Calculated properties

We ran HSE06 on a silicon vacancy (V_Si) near the interface of SiO2 with (110)-oriented Si0.75Ge0.25 coherently strained to silicon (distance into Si0.75Ge0.25 from interface 2: 6.5 Å, first coordination shell of 2 Ge and 2 Si) (remark: one site in one model; the defect moves or rebonds away from this site; this method missed its lab check) and found that its one third of the trace of the 73Ge hyperfine tensor A, atom with the most spin, charge state -3 is -309.9 MHz.

We ran HSE06 on a Ge vacancy defect near the (001) Ge/SiO2 interface (0.8 Å into the Ge from interface 1, at a site bonded to 2 Ge + 2 O) (remark: one site in one model; the carrier is trapped on other atoms nearby; this method missed its lab check) and found that its one third of the trace of the 73Ge hyperfine tensor A, atom with the most spin, charge state -1 is -228.5 MHz.